formula & symmetry & system & method & remark & result \\
\hline
Ti3SiC2 & P63/mmc & Na migration by the interstitial mechanism & r2SCAN & - & Q$_B$(Na, TS) from Bader charge analysis 0.68 e; magnetic moment of Na at the transition state 0 Bohr magnetons; relaxation volume at the saddle point 16.4 Å^3; d$_{min}$(Na-Si) at the TS 2.46 angstrom; d$_{min}$(Na-Ti) at the TS 2.54 angstrom \\
sodium interstitial in amorphous HfSiO$_4$ & - & defect charge +1, ensemble average over cells & r2SCAN & a learned potential made the glass & Bader charge of Na at the transition state of migration 0.88 e; M$_{tot}$ (migration transition state) 0.0 Bohr magnetons; d$_{NN}$(Na) at the migration transition state 2.14 angstrom; host strain energy at the saddle point of the hop 0.76 eV \\
tungsten carbide W$_2$C & P-31m & Na substituting for W (Na$_{W}$) & r2SCAN & - & q$_{Bader}$(Na) 0.77 e; magnetic moment on the Na atom 0 Bohr magnetons; defect relaxation volume 2.5 Å^3; minimum Na-C distance 2.17 angstrom \\